When AgAl₃As₂Te₂ (001) (space group P4̄m2) is calculated with r2SCAN meta-GGA, the r2SCAN molecular adsorption energy of CH₄ is -0.08 eV.
We ran r2SCAN meta-GGA on ErB₂C₂ (112) (space group P4/mbm) and found that its electron work function is 2.71 eV.